Calculated properties

At the PBEsol + spin-orbit coupling level, rock-salt ThC shows a temperature coefficient of resistivity at room temperature of 0.41 % per K, a 77 K resistivity of 5.5 μΩ·cm, a ρ_wire (8 nm, 300 K, best of three axes) of 79 μΩ·cm, a current-weighted average electron MFP ⟨ℓ⟩ at room temperature of 2.3 nm, a τ_Drude (300 K) of 5.1 fs and an electron thermal conductivity ke at room temperature (WF law) of 11 W/m·K.